First-principles data

According to PBEsol, the (1 0 1) surface plane of tetragonal Ag-Cu-Al compound AgCu2Al2 (P4/mbm, tetragonal) (10.3 Å slab) has an electron work function of 4.6 eV.

According to SOGGA, the point defect P_C (next to 3 Ti and 3 Zr) in rhombohedral zirconium titanium vanadium carbide Zr2Ti2VC5 (R-3m, rhombohedral) (substitution level 1/20) has a ΔE_sub of 0.5 eV.

According to AM05, Lu substituting for Y in Y2RuNi (P4/mmm) (1 in 16) (remark: doubtful: it includes the strain energy of another functional's geometry) has a ΔE_sub of -0.3 eV.

At the r²SCAN level, γ′-Co3Ti (remark: doubtful) shows an electronic density of states near the Fermi level (within about 0.4 eV) of 0.747 states/eV per atom, a spin polarisation in the vicinity of the Fermi level of -89.71 % and a largest atomic spin magnetic moment of 1.281 Bohr magnetons.

At the HSE03+SOC level, the (0 0 1) surface plane of monoclinic CuAuSeS3 (P21/m, monoclinic) (15.3 Å slab) shows an ionization potential of 5.5 eV.

According to PBEsol+D3(BJ), orthorhombic Zn2Cd3Se2Te3 (Imm2, orthorhombic) (remark: doubtful: it includes the strain energy of another functional's geometry) has a formation energy per atom of -0.3 eV per atom.

According to r²SCAN, Ag substituting for Ir (14-fold site) in RuIr2NiAl4 (P4mm) (1 in 8) has a unit-cell edge length a of 2.996 Å, a unit-cell parameter c of 11.68 Å, an average of the 14 shortest interatomic distances from the doping site of 2.789 Å and a change in average atomic volume of 1.123 %.

At the HSE06 level, Hf substituting for Ti (site 5 of 5) in Ti5Pt5Ge3Si2 (R3m) (20% Hf) shows a calculated width of the largest electronic gap close to E_F of 1.656 eV and a calculated E_gap (HOMO-LUMO) of 1.656 eV.

According to SCAN+rVV10, the point defect Pb_As (8-fold site) in monoclinic Ta2As3P (C2/m, monoclinic) (substitution level 1/18) (remark: doubtful: it includes the strain energy of another functional's geometry) has a ΔE_sub of 2.2 eV.

At the TASK level, orthorhombic SnIn2CdAs2P2 (Fmm2, orthorhombic) shows an orientationally averaged effective hole mass (harmonic average) of 0.185 m0.

At the PET-OMat-S (machine-learned potential) level, Pt12Si3Ge (Cm) shows a formation energy per atom of -0.5 eV per atom.

According to LDA, trigonal titanium vanadium aluminum carbide Ti3VAl2C2 (P-3m1, trigonal) has an electronic density of states near the Fermi level (within about 0.4 eV) of 0.466 states/eV per atom.

At the mBEEF level, the (11-20) surface plane of rhombohedral potassium iridium sulfide KIrS2 (R-3m, rhombohedral) (3.7 Å slab) (remark: doubtful: it includes the strain energy of another functional's geometry) shows a γ_surf of 0.6 J/m2.

At the r2SCAN+SOC level, the (010) surface of GaAl2B2N5 (Imm2) (7.1 Å film) shows an electron affinity χ of 2.1 eV.

At the BLYP level, the point defect Se_O (next to 5 Li and 1 U) in tetragonal lithium uranium oxide Li4UO5 (I4/m, tetragonal) (substitution level 1/20) shows a calculated width of the largest electronic gap close to E_F of 1.365 eV and a calculated E_gap (HOMO-LUMO) of 1.365 eV.

According to HSE06, a neutral O vacancy (5-fold site) in Sr2ScSbO6 (C2/m) (30-atom cell) has a calculated width of the largest electronic gap close to E_F of 3.943 eV and a calculated E_gap (HOMO-LUMO) of 3.943 eV.

At the r²SCAN level, Y8CoIr3Pd2 (Pm) shows a mean interatomic distance between iridium and its 8 nearest neighbouring atoms of 2.955 Å and a mean interatomic distance between cobalt and its 8 nearest neighbouring atoms of 2.932 Å.

At the r²SCAN level, triclinic Fe-Co-Pt-Ni compound Fe2Co5PtNi4 (P-1, triclinic) shows a mean interatomic distance between cobalt and its 12 nearest neighbouring atoms of 2.524 Å.

At the r²SCAN level, the point defect P_O (6-fold site) in cubic strontium zirconium oxide Sr6ZrO8 (Fm-3m, cubic) (dopant: P, 12.5%) shows a unit-cell edge length a of 10.51 Å, an average of the 6 shortest interatomic distances from the doping site of 2.763 Å and a change in average atomic volume of 10.71 %.

According to r2SCAN+D3(BJ), the point defect Bi_As (site 6 of 6) in monoclinic Ga8PAs6Sb (Pm, monoclinic) (substitution level 1/12) has a calculated width of the largest electronic gap close to E_F of 0.482 eV and a calculated E_gap (HOMO-LUMO) of 0.482 eV.

At the SCAN+rVV10 level, NaZn2AlSeS3 (Cm) shows a CBM effective mass of 0.22 m0.

According to PBEsol, a (100)-oriented film of barium gold arsenide BaAu4As2 (~12 Å thick, indexed on the ordered crystal's axes, outermost Au replaced by Hg) (remark: doubtful) has an electronic density of states near the Fermi level (within about 0.2 eV) of 0.465 states/eV per atom.

According to HSE06, the point defect C_P in hexagonal palladium tungsten phosphide PdWP2 (P63/mmc, hexagonal) (substitution level 1/16) has an electronic density of states near the Fermi level (within about 0.4 eV) of 0.179 states/eV per atom.

At the HSE06+D3(BJ) level, Bi substituting for Se (site 1 of 2) in HfZr3S6Se2 (Cm) (12.5% Bi) (remark: doubtful) shows a total spin moment per cell of 0.500 Bohr magnetons and a largest atomic spin magnetic moment of 0.152 Bohr magnetons.